Computed values

## CdIn₂O₆Zn₂ (R3m), +3% biaxial strain in the (11-20) plane
PBEsol results
remark: doubtful: two programs disagree under PBEsol
elastic strain energy: 12.88 meV per atom